compound & system & functional & transition-state Bader charge of the reacting W atom [e] & transition-state Bader charge of the reacting Mo atom [e] & transition-state Bader charge of the reacting F atom [e] \\
\hline
clean (110) surface of tungsten & reaction MoOF4 → MoOF3* + F* at a full inhibitor layer of butanethiol (bound by BuSH → C4H9S* + ½ H2; 6.1 per nm²), 1.48 nm² cell & r²SCAN+rVV10 & 0.63 & 1.75 & -0.73 \\